Computed values

CaMgY4O8 (space group Amm2); r²SCAN+D3(BJ) (remark: doubtful: the cell and its end members may not have kept one structure); CaY2O4–MgY2O4 mixing energy (Cmcm endmembers as reference): 3.386 meV/atom